{"compound": "Sn5 adsorbed on single-layer 1T-PtSe2", "system": "lowest heaped or upright form", "method": "r2SCAN+rVV10", "shortest intracluster Sn–Sn distance [angstrom]": 2.83, "distance to the nearest surface Se atom [angstrom]": 2.92, "Σq_Bader over the cluster atoms [e]": 0.54, "cluster-projected net spin moment, Hirshfeld scheme [μB]": 0.0, "E_adh (vs. isolated cluster at its as-adsorbed geometry, positive if bound) [eV]": 1.94}